DFT results

| Compound | Case | Theory | Shortest bond from adsorbate H to surface Rh [Å] |
|---|---|---|---|
| atomic H adsorbed on Rh(111) precovered with 1.9 (MeCp) per nm² | 1.57 nm² cell | rev-vdW-DF2 | 1.85 |